Calculated properties

## C<sub>7</sub>H<sub>5</sub>FO<sub>3</sub> (P2<sub>1</sub>/c)
HSE06 results
computed bandgap energy: 3.75 eV

## Ca<sub>2</sub>Na<sub>3</sub>PaSe<sub>6</sub> (C2/m)
r2SCAN+rVV10 shifted to the HSE06 gap results
static index of refraction (electronic only): 2.27
ε<sub>inf</sub>: 5.14
n(589 nm): 2.41
long-wavelength birefringence: 0.071
birefringence at a wavelength of 589 nm: 0.091
V-number: 11

## Cu<sub>5</sub>Pt<sub>2</sub>Zn (Pbam)
r2SCAN results
average Pt Bader charge: -0.75 e
average Cu Bader charge: 0.20 e
average Zn Bader charge: 0.51 e

## La2Pt4As3P (P-4m2)
r2SCAN results
spectral reflectance R(λ) at 450 nm: 45 %
spectral reflectance R(λ) at 550 nm: 44 %
spectral reflectance R(λ) at 633 nm: 45 %
spectral reflectance R(λ) at 650 nm: 46 %

## Ag<sub>2</sub>As<sub>2</sub>Se<sub>5</sub> (C2/m)
r2SCAN+rVV10 results
volume-specific absorption cross-section σ<sub>abs</sub>/V of a small sphere in H₂O (400–700 nm): 15 μm²/μm³
volume-specific absorption cross-section σ<sub>abs</sub>/V of a small sphere in H₂O (700–1350 nm): 6.9 μm²/μm³

## Cs<sub>2</sub>RbSb<sub>2</sub>Sn (Ibam)
r2SCAN+rVV10 results
nearest-neighbour Sn–Sb distance: 3.01 Å
nearest-neighbour Rb–Sb distance: 3.61 Å
nearest-neighbour Cs–Sb distance: 3.82 Å

## Au<sub>8</sub>Bi<sub>3</sub>Ge<sub>3</sub> (C2/m)
r2SCAN results
ΔH<sub>f</sub>: 0.07 eV atom⁻¹

## SrCaGa2Sn2 (P63/mmc)
r2SCAN results
Sn 5p orbital occupancy per atom: 3.3
tin 5p band centre (filled states only, Fermi level at zero): -2.76 eV

## Li2MnV(PO4)2F2 (P-1)
r2SCAN+U results
effective mass of holes in a direction inclined at 20° to [10−1]: 2.4 m_e
effective mass of holes in a direction inclined at 14° to [1−11]: 5.7 m_e

## Ba<sub>4</sub>P<sub>4</sub>Si (P4<sub>2</sub>/nmc)
r2SCAN+rVV10 shifted to the HSE06 gap results
static index of refraction (electronic only): 2.85
ε<sub>inf</sub>: 8.12
n(589 nm): 3.15
long-wavelength birefringence: 0.042
birefringence at a wavelength of 589 nm: 0.148
photon energy hν at the 1 per micron onset of direct absorption: 1.50 eV

## MoGa4 (Im-3m)
r2SCAN results
solar-weighted absorptance of an optically thick sample: 56 %
luminous transmittance of a 10 nm thick film: 23 %
mean imaginary dielectric constant ε₂ due to interband transitions at wavelengths of 800 to 2500 nm: 11

## CdMg<sub>2</sub>Se<sub>5</sub>Zn<sub>2</sub> (Imm2)
r2SCAN+rVV10 shifted to the HSE06 gap results
refractive index for 589 nm light polarised parallel to the a-axis: 2.47
n (E ∥ b, λ = 589 nm): 2.45
real part of the refractive index for E ∥ c at 589 nm: 2.45